Relaxed structures from a DFT study of the aqueous equilibrium [Bi(C6H4O2)(H2O)3]⁺ ⇌ [Bi(C6H4O2)(OH)(H2O)2] + H⁺; ligand, in any protonation state: catecholate

They can include metastable forms and fragments. Learned potentials proposed many of the starting structures.

A dissolved species (1 Bi, 6 C, 9 H and 5 O atoms, singlet), relaxed in B3LYP-D4 in a continuum of water:
21
pbc="F F F"
Bi 0.797 0.442 -1.855
O 1.37 -0.499 0.056
C 0.323 -0.804 0.852
C 0.494 -1.322 2.142
C -0.62 -1.631 2.936
C -1.911 -1.423 2.444
C -2.096 -0.902 1.155
C -0.993 -0.589 0.351
O -1.129 -0.09 -0.895
H 1.51 -1.48 2.514
H -0.471 -2.034 3.942
H -2.782 -1.662 3.059
H -3.1 -0.734 0.756
O 0.854 2.32 -0.803
O -1.008 1.76 -3.322
O 3.487 0.531 -1.762
H 0.734 3.05 -1.432
H -1.85 1.792 -2.837
H -1.213 1.275 -4.138
H 3.831 1.259 -2.305
H 3.774 0.743 -0.858

A dissolved species (1 Bi, 6 C, 7 H and 4 O atoms, singlet), relaxed in B3LYP-D4 in a continuum of water:
18
pbc="F F F"
Bi -2.271 -0.786 -0.966
O -1.56 1.22 -0.381
C -0.241 1.252 -0.096
C 0.398 2.409 0.367
C 1.773 2.399 0.64
C 2.517 1.23 0.453
C 1.889 0.064 -0.007
C 0.518 0.063 -0.283
O -0.12 -1.046 -0.728
H -0.196 3.317 0.508
H 2.259 3.31 0.999
H 3.589 1.218 0.664
H 2.457 -0.859 -0.157
O -2.646 -1.131 1.118
O -2.04 -3.378 -1.017
H -1.32 -3.67 -0.434
H -3.214 -1.913 1.222
H -1.791 -3.699 -1.9

A dissolved species (1 Bi, 6 C, 5 H and 3 O atoms, singlet), relaxed in B3LYP-D4 in a continuum of water:
15
pbc="F F F"
Bi -2.216 0.882 2.142
O -0.069 0.874 1.87
C 0.298 0.509 0.614
C 1.64 0.349 0.255
C 1.977 -0.024 -1.053
C 0.974 -0.238 -2.004
C -0.374 -0.081 -1.654
C -0.721 0.291 -0.35
O -2.014 0.455 0.028
H 2.412 0.519 1.009
H 3.029 -0.148 -1.324
H 1.235 -0.53 -3.024
H -1.169 -0.245 -2.385
O -2.185 -1.209 2.582
H -2.817 -1.405 3.295

A dissolved species (1 Bi, 6 C, 9 H and 5 O atoms, singlet), relaxed in B3LYP-D4 in a continuum of water:
21
pbc="F F F"
Bi 0.605 -1.672 -1.08
O 1.434 0.108 -0.057
C 0.55 0.742 0.74
C 0.866 1.931 1.409
C -0.082 2.556 2.232
C -1.353 1.995 2.389
C -1.683 0.805 1.723
C -0.745 0.17 0.9
O -1.022 -0.976 0.244
H 1.863 2.359 1.277
H 0.179 3.484 2.749
H -2.095 2.479 3.029
H -2.673 0.355 1.837
O -0.199 -0.399 -2.619
O -1.469 -3.245 -1.76
O 2.891 -1.218 -2.402
H -1.484 -4.044 -1.209
H -0.006 -0.779 -3.492
H 3.073 -0.264 -2.427
H -2.301 -2.789 -1.551
H 3.651 -1.6 -1.933

A dissolved species with 12 outer waters (1 Bi, 6 C, 33 H and 17 O atoms, singlet), relaxed in B3LYP-D4 in a continuum of water:
57
pbc="F F F"
Bi 0.835 -0.72 -1.43
O 1.432 -1.573 0.54
C 0.417 -1.743 1.412
C 0.633 -2.031 2.764
C -0.454 -2.179 3.638
C -1.761 -2.038 3.164
C -1.991 -1.747 1.811
C -0.912 -1.6 0.931
O -1.083 -1.288 -0.373
H 1.66 -2.135 3.124
H -0.271 -2.403 4.692
H -2.61 -2.151 3.844
H -3.006 -1.627 1.424
O 0.783 1.201 -0.427
O -0.897 0.499 -3.025
O 3.381 -0.346 -1.572
H 0.694 1.902 -1.105
H -1.705 0.622 -2.464
H -1.121 -0.237 -3.653
H 3.467 0.575 -1.931
H 3.717 -0.321 -0.646
O 3.797 -0.471 1.188
H 3.514 0.471 1.318
H 2.936 -0.949 1.076
O -4.815 -1.327 -2.078
H -4.256 -0.592 -1.721
H -5.431 -1.547 -1.362
O 0.694 2.705 -2.852
H 0.308 3.54 -3.153
H 0.067 1.993 -3.121
O -0.845 1.502 1.69
H -0.265 1.38 0.886
H -1.157 0.605 1.898
O -1.425 -1.76 -4.415
H -2.116 -1.742 -5.094
H -1.833 -2.225 -3.637
O -3.111 2.558 0.561
H -2.281 2.277 1.023
H -2.902 3.421 0.171
O -2.95 0.467 -1.233
H -2.331 -0.152 -0.768
H -3.06 1.242 -0.632
O 3.389 2.164 -2.625
H 2.441 2.381 -2.789
H 3.817 2.219 -3.493
O 2.75 2.042 1.282
H 2.258 2.129 2.129
H 2.057 1.762 0.632
O -2.475 -2.874 -2.151
H -1.967 -2.378 -1.467
H -3.365 -2.453 -2.129
O 4.806 -1.365 3.586
H 4.472 -1.044 2.711
H 5.732 -1.596 3.426
O 1.094 2.089 3.549
H 0.327 1.905 2.952
H 0.916 2.963 3.926

A dissolved species with 12 outer waters (1 Bi, 6 C, 31 H and 16 O atoms, singlet), relaxed in B3LYP-D4 in a continuum of water:
54
pbc="F F F"
Bi -1.067 1.218 -1.684
O -0.66 3.364 -1.138
C 0.531 3.55 -0.539
C 0.911 4.774 0.028
C 2.165 4.913 0.637
C 3.048 3.828 0.683
C 2.678 2.595 0.12
C 1.427 2.448 -0.487
O 1.026 1.275 -1.029
H 0.213 5.614 -0.017
H 2.45 5.873 1.074
H 4.029 3.933 1.151
H 3.355 1.74 0.153
O -1.836 1.071 0.309
O -0.592 -1.169 -1.4
H 0.037 -1.384 -0.657
H -2.492 0.346 0.412
H -0.268 -1.648 -2.222
O 0.097 -2.587 -3.512
H -0.272 -3.441 -3.191
H 1.082 -2.658 -3.459
O -0.879 -3.752 1.468
H -0.796 -4.708 1.596
H -1.491 -3.621 0.699
O 2.82 -2.395 -3.276
H 2.847 -1.82 -2.465
H 3.323 -3.189 -3.039
O -0.087 0.28 2.173
H 0.416 1.04 2.545
H -0.695 0.657 1.478
O -1.878 -1.656 3.054
H -1.206 -0.958 2.882
H -1.505 -2.462 2.636
O -1.225 -4.784 -2.374
H -1.801 -5.272 -2.982
H -1.834 -4.3 -1.78
O 0.942 -1.792 0.747
H 0.662 -1.04 1.328
H 0.432 -2.573 1.058
O -3.616 -1.047 1.037
H -3.076 -1.255 1.846
H -4.5 -0.818 1.358
O 1.282 2.492 3.149
H 1.851 2.817 2.427
H 1.896 2.302 3.876
O 2.808 -0.819 -1.06
H 2.326 -1.334 -0.379
H 2.229 -0.026 -1.156
O -2.5 -2.971 -0.601
H -3.128 -2.439 -0.064
H -1.866 -2.29 -0.933
O -2.819 4.506 0.053
H -2.018 4.122 -0.384
H -2.778 5.452 -0.148

A dissolved species with 12 outer waters (1 Bi, 6 C, 35 H and 18 O atoms, singlet), relaxed in B3LYP-D4 in a continuum of water:
60
pbc="F F F"
Bi -0.76 1.146 0.275
O 1.328 0.637 -0.45
C 2.221 0.459 0.547
C 3.542 0.063 0.299
C 4.437 -0.13 1.362
C 4.014 0.075 2.678
C 2.694 0.47 2.938
C 1.79 0.663 1.887
O 0.507 1.013 2.107
H 3.857 -0.095 -0.735
H 5.463 -0.442 1.154
H 4.706 -0.075 3.51
H 2.346 0.627 3.962
O -0.302 3.318 0.227
O -2.283 1.726 2.295
O -0.873 -1.553 0.674
O -0.971 1.785 -2.319
H 0.071 3.591 1.081
H -3.138 2.08 1.93
H -2.493 0.911 2.778
H -1.324 -1.876 -0.14
H 0.019 -1.973 0.701
H -0.105 2.227 -2.457
H -0.946 0.934 -2.827
O -4.384 2.94 1.135
H -3.813 3.524 0.562
H -4.871 2.375 0.516
O -0.899 -0.672 -3.442
H 0.048 -0.897 -3.188
H -0.971 -0.817 -4.398
O 1.497 3.058 -1.849
H 0.928 3.388 -1.112
H 1.728 2.167 -1.51
O 1.583 -3.696 -1.507
H 0.698 -4.1 -1.67
H 1.595 -3.493 -0.548
O 1.649 -2.668 1.075
H 2.27 -1.929 0.96
H 1.543 -2.771 2.055
O -0.895 -0.943 3.416
H -0.361 -0.164 3.128
H -1.171 -1.31 2.551
O -2.948 3.577 -2.947
H -3.773 3.096 -3.107
H -2.267 2.877 -2.793
O 1.529 -1.13 -2.523
H 1.485 -0.518 -1.747
H 1.557 -2.044 -2.147
O -0.963 -4.737 -1.921
H -1.474 -3.893 -1.88
H -1.101 -5.074 -2.819
O -2.152 -2.282 -1.659
H -3.115 -2.175 -1.679
H -1.793 -1.689 -2.369
O -2.705 4.482 -0.312
H -1.813 4.103 -0.092
H -2.846 4.234 -1.255
O 1.176 -2.728 3.762
H 0.821 -3.564 4.101
H 0.402 -2.109 3.735
